Calculated properties

fluorinated m-HfO2(-111) at a coverage of 18.3 F atoms nm⁻², surface Hf atom (bonded to 5 F and O, and to N of the adsorbate; 0.1 Å below the adsorbate-free surface's top heavy atom) beside intact adsorbed SiMe3(NMe2), coverage 0.76 per nm² / r2SCAN on r2SCAN+rVV10 geometries (remark: the surface is metastable, as it has a lower form; a bond of the surface opens) / Bader atomic charge q(Hf) in the electronic ground state 2.72 e / Bader atomic charge q(Hf) in the core-hole final state, hole charge counted 2.88 e